1. Pt [#225], freestanding (110) thin film (t = 3.05 nm), 22 atomic layers thick, [001] transport direction, T = 300 K: PBEsol + non-self-consistent spin-orbit coupling (remark: not checked against measurements) ballistic conductance per width 41.1 G₀/nm, ballistic conductance per cross-sectional area 1.05 ×10¹⁵ S/m², ratio to the bulk's ballistic conductance per area 0.594, ratio to the bulk's conductivity (at the same constant relaxation time) 0.336
2. gas-phase electron collision with CF₃OCF=CF₂ that yields a singly charged atomic fluorine cation, neutral CF₂OCFCF₂ and 2 free electrons, parent molecule: perfluoro(methyl vinyl ether): PBE0-D3(BJ)//ωB97X-D3(BJ) thermochemical threshold energy at 0 K 22.72 eV
3. gas-phase reaction SO2Cl2 → SO2Cl + Cl: PBE0-D3(BJ) (remark: not checked against measurements) bond dissociation enthalpy at 298 K 250.9 kJ/mol, reaction entropy at 298 K and 1 bar 151 J/(mol K)
4. adsorbed HI + adsorbed O → adsorbed OH + adsorbed I over Mo(321): harmonic transition-state theory on rev-vdW-DF2 (remark: this method missed its lab check on barriers) log10 of the forward rate constant in s⁻¹ (200 °C, per site at unit coverages) 12.3, log10 of the forward rate constant in s⁻¹ (300 °C, per site at unit coverages) 12.4, log10 of the forward rate constant in s⁻¹ (400 °C, per site at unit coverages) 12.4, log10 of the backward rate constant in s⁻¹ (300 °C, per site at unit coverages) -1.3